Simulation summary

According to r2SCAN on HSE06 geometries, a pair made of tantalum substituting for hafnium and carbon substituting for oxygen in ordered Hf0.5Zr0.5O2 [Pc, #7] (polar orthorhombic phase, Hf and Zr in alternate (001) planes, charge 0, spin 1/2, on the O site with 2 Hf and 1 Zr at a mean 2.11 Å, about C1 symmetry, nucleus: Zr with 6 O at 2.04 to 2.30 Å and 1 C at 2.26 Å, 2.26 Å from the atom with the most spin) (remark: hardly checked against measurements for such a metal; this charge is never the stable one; the isotropic part lacks core polarization; in a test radical the isotropic part was over 25% off the all-electron value) has a Zr-91 spin-dipolar hyperfine constant A_dip (A∥ = A_iso + 2A_dip) of -1.40 MHz. According to DD-PBE0 + transition-state theory with r2SCAN prefactors, a-SnO2 containing one V_O (mean over sites) (remark: a learned potential made the glass; not checked against measurements; only 6 of 24 sites gave a value; in r2SCAN it would probably ionise first at most sites; a larger cell would probably lower r2SCAN's barrier at most sites) has a log10(rate/s⁻¹) at T = 100 °C, vacancy migration by the lowest-barrier single hop, charge 0 of -15.1, a log10(rate/s⁻¹) at T = 250 °C, vacancy migration by the lowest-barrier single hop, charge 0 of -6.8 and a log10(rate/s⁻¹) at T = 400 °C, vacancy migration by the lowest-barrier single hop, charge 0 of -2.2. According to RPBE//rev-vdW-DF2, the reaction TaH2(NH2)Cp2* → TaH2Cp2* + NH2* on N-terminated ε-TaN(10-11) (remark: this method puts whole depositions too far uphill; an adsorbate's ring lies on the surface, and has nearly left its metal) has a reaction energy with each species adsorbed separately of -0.98 eV. According to r2SCAN+rVV10//rev-vdW-DF2, NH adsorbed on Al/Cu-terminated θ-CuAl2(101) (remark: the same calculation in rev-vdW-DF2 missed its lab check) has a reaction energy of formation from gaseous NH3 and gaseous H2 of -0.66 eV. According to LAK on r2SCAN geometries, a Zn atom (bonded to 4 O and 1 H; to 4 O without the defect; 2.16 Å from the defect) at an O vacancy holding two H (charge 0; as two H on metals; the missing O was bonded to 3 In; nearest metals In at 2.0 Å, In at 2.1 Å, In at 2.2 Å, In at 3.3 Å and Zn at 3.3 Å) in amorphous indium zinc oxide with an atomic In:Zn ratio of 5:1 (remark: such values missed their lab check; a learned potential made the glass) has a C_Q(⁶⁷Zn) of 25.2 MHz. At the HSE06 level, boron substituting for oxygen in rhombohedral perovskite lanthanum aluminate (with the pure elements as reservoirs) (remark: not checked against measurements) shows a ΔEf(q = +3) with the Fermi energy at the VBM of -0.74 eV, a ΔEf(q = +2) with the Fermi energy at the VBM of 2.80 eV, a ΔEf(q = -1) with the Fermi energy at the VBM of 14.05 eV, a ΔEf(q = -2) with the Fermi energy at the VBM of 18.39 eV and a ΔEf(q = -3) with the Fermi energy at the VBM of 23.14 eV. At the r2SCAN+rVV10 level, the band of the O-H stretch of weakly hydrogen-bonded OH bonded to Si (4 modes per cell) at the reacting site before the step O-MoOCl3* + NH3 → O-MoOCl2(NH2)* + HCl (earlier: MoOCl4 binds at O-H and loses Cl as HCl) on hydroxylated α-cristobalite SiO2(101) (single silanols, 4.9 OH/nm²) (1.6 nm² cell) (remark: such values missed their lab check in r2SCAN+rVV10) shows a min. harmonic freq. in the band of 3729 cm⁻¹, a highest harmonic frequency in the band of 3792 cm⁻¹, a harmonic frequency (E ⊥ surface) of 3777 cm⁻¹ and a harmonic IR band position for light polarized parallel to the surface of 3746 cm⁻¹. According to HSE06, a pair made of a vacant aluminum site and gallium substituting for aluminum in AlN (aluminum nitride) (charge -2, spin 1/2, about Cs symmetry, nucleus: Al with 4 N at 1.80 to 1.93 Å, 3.8 Å from the atom with the most spin, mean of 2 alike) has a ²⁷Al quadrupolar coupling constant of -8.87 MHz, an asymmetry of the EFG tensor of 0.16 and an atomic spin population (Voronoi partitioning) of -0.001 electrons.